Calculated properties

Q: What does PET-MAD-S 1.6 (machine-learned potential) give for AgHgMg₂Zn₂ (C2/m)?
A: The ΔHf is -0.12 eV/atom.

Task: estimate the LDA+SOC result for AgBaPdZn (R3m).
Answer: N(E) within ~0.2 eV of EF 0.425 states/eV per atom and Fermi velocity averaged over the Fermi surface 5.502 10⁵ m/s

Q: What does PBEsol give for AsCuGeP (R3m)?
A: The lowest zone-center optical phonon frequency (negative if imaginary) is 67.07 cm⁻¹, the ρab (phonon-limited, 300 K) is 28.97 micro-ohm cm, the c-axis electron-phonon resistivity at 300 K is 41.47 micro-ohm cm, the electron-phonon coupling parameter is 0.496 and the electronic mean free path at T = 300 K is 7.291 nm.

Q: What does HSE06 give for BGa₃P₃Sb (Amm2)?
A: The calculated electronic band gap is 1.57 eV.

Q: What does HISS give for Au₂CdS₃SeSn (Cm)?
A: The calculated electronic band gap is 1.36 eV.

Q: What does HSE06 give for GaScSeTe₂ (R-3m)?
A: The calculated electronic band gap is 0.00 eV.

Task: estimate the HSE06 result for As₂CdRb₂Sr (P-4m2).
Answer: calculated min. direct gap 1.200 eV

Q: What does r2SCAN-L give for Al₂MgSe₄ (P-42m)?
A: The ΔHf is -1.09 eV/atom.

Q: What does HSE06 give for BaCuSi (P-6m2)?
A: The calculated electronic band gap is 0.00 eV.

Task: estimate the r²SCAN result for MgLuAlO4 (Imma) (+1% uniaxial strain along [010]).
Answer: energy relative to the unstrained structure 0.725 meV/atom and uniaxial normal stress (compression negative) 2.009 GPa

Q: What does PET-OMAD-S (machine-learned potential) give for Al₇As₃P₄ (R3m) (remark: without LO-TO splitting)?
A: The highest Γ-point phonon frequency is 453 cm⁻¹.

Q: What does r²SCAN give for SrY2O4 (Cmcm) (remark: doubtful)?
A: The hole eff. mass (directional harmonic avg.) is 1.488 m₀.